According to transition-state theory on HSE06-D3(BJ)//r2SCAN+rVV10, the reaction O-[C8H11O2Si]* + HfCl4 → O-HfCl3* + [C8H11O2Si]Cl at a full inhibitor layer of trimethoxy(phenyl)silane (bound by SiPh(OMe)3 + H* → SiC8H11O2* + CH4O; 2.1 per nm²), less one molecule per cell, on a-SiO2 with a surface OH coverage of 4.1 per nm² (lateral cell area 1.45 nm², under 10 Pa of gas) (remark: not checked against measurements; one patch of a glass that a learned potential made; the reference layer relaxed to a lower form; the slab has a lower form; with estimated vibrations) has a log10 of the first-order rate constant for reaction of the adsorbed species, in s⁻¹, at 250 °C of -10.9.